We ran HSE (33% exact exchange) defect energies in mass action on 10^17.4 cm⁻³ Mg-doped GaP from growth at 850 °C and anion share 0.7 and found that its log₁₀ of the valence-band hole concentration in cm⁻³ is 17.36 and its chemical-potential supersaturation is -0.270 eV.

We ran r²SCAN on EuLi2SiS4 in I-42m and found that its volume is 20.0 Å^3/atom.

We ran r²SCAN on Zr11Ni8 in Immm and found that its calculated bandgap energy is 0.00 eV.

When Tl2KO2F3 in Cmcm is calculated with GGA-PBE, the net magnetic moment μ is 0.00 μ_B/atom.